Simulation summary

## amorphous In-Ga-O with In:Ga = 2:1, Ga atom (bonded to 4 O; 3.66 Å from the defect) at an O vacancy (charge 0; the missing O was bonded to 1 In and 2 Ga; nearest metals Ga at 1.7 Å, Ga at 2.0 Å, In at 2.4 Å, In at 2.9 Å and Ga at 3.7 Å)
LAK on r2SCAN geometries results
remark: such values missed their lab check; a learned potential made the glass; it may ionize in a larger cell
gallium-71 quadrupolar coupling C_Q: -15.4 MHz

## amorphous InGaZnO4 cooled from the melt at 3 K/ps, Ga atom (bonded to 4 O; 3.96 Å from the defect) at interstitial H (charge -1; as H on metal; nearest metals Zn at 1.6 Å, Ga at 1.7 Å, Zn at 3.0 Å, Ga at 3.2 Å and In at 3.3 Å)
r2SCAN results
remark: such values missed their lab check; a learned potential made the glass; usually not the lowest form at this charge
gallium-71 quadrupolar coupling C_Q: 13.0 MHz
quadrupolar asymmetry parameter ηQ: 0.53

## am-Ga2O3, Ga atom (bonded to 5 O at 1.87 to 2.02 Å), undefected host, quenched structure no. 5
LAK on r2SCAN geometries results
remark: such values missed their lab check; a learned potential made the glass
gallium-71 quadrupolar coupling C_Q: 11.6 MHz

## amorphous In-Ga-Zn oxide (In:Ga:Zn = 2:3:1), Ga atom (bonded to 4 O at 1.81 to 1.87 Å) (the 2nd highest in coupling of 3 such), defect-free, quenched sample 7
LAK on r2SCAN geometries results
remark: such values missed their lab check; a learned potential made the glass
gallium-71 quadrupolar coupling C_Q: -5.8 MHz

## amorphous In-Ga-O with In:Ga = 1:2, Ga atom (bonded to 5 O at 1.86 to 2.16 Å), undefected host, quenched structure no. 3
r2SCAN with semicore states results
remark: such values missed their lab check; a learned potential made the glass
gallium-71 quadrupolar coupling C_Q: 14.3 MHz

## amorphous InGaZnO_x (In/Ga/Zn molar ratio 3/2/1), Ga atom (bonded to 4 O; 3.76 Å from the defect) at an O vacancy (charge 0; the missing O was bonded to 1 In and 2 Ga; nearest metals Ga at 1.5 Å, Ga at 1.7 Å, In at 2.7 Å, Ga at 3.3 Å and Zn at 3.6 Å)
r2SCAN results
remark: such values missed their lab check; a learned potential made the glass
gallium-71 quadrupolar coupling C_Q: 17.9 MHz
quadrupolar asymmetry parameter ηQ: 0.19

## amorphous Ga-Zn-O with Ga:Zn = 5:1, Ga atom (bonded to 4 O; 3.99 Å from the defect) at an O vacancy holding one H (charge -1; as H on metal; the missing O was bonded to 2 Ga and 1 Zn; nearest metals Ga at 1.6 Å, Ga at 1.6 Å, Zn at 2.3 Å, Ga at 2.9 Å and Ga at 3.1 Å)
HSE06 on r2SCAN geometries results
remark: such values missed their lab check; a learned potential made the glass; metals trap two of the electrons
gallium-71 quadrupolar coupling C_Q: -16.1 MHz

## amorphous Ga-Zn-O with Ga:Zn = 2:1, Ga atom (bonded to 4 O; 2.54 Å from the defect) at interstitial H (charge -1; as a hydroxyl; nearest metals Ga at 2.3 Å, Zn at 2.4 Å, Ga at 2.5 Å, Ga at 2.5 Å and Zn at 2.7 Å)
r2SCAN results
remark: such values missed their lab check; a learned potential made the glass; metals trap two of the electrons; includes a lasting rearrangement of the glass
gallium-71 quadrupolar coupling C_Q: 13.1 MHz
quadrupolar asymmetry parameter ηQ: 0.67